With r2SCAN+rVV10, we obtain for B<sub>2</sub>H<sub>6</sub> on an a-HfO<sub>2</sub> surface with an OH density of 6.7 nm⁻² (adsorbed without dissociation, 0.84/nm²) (remark: one small patch, and a learned potential made the glass) a nearest nonbonded approach of adsorbate H to surface Hf of 2.85 Å and a largest adsorption-induced change in B-H bond length of 0.006 Å.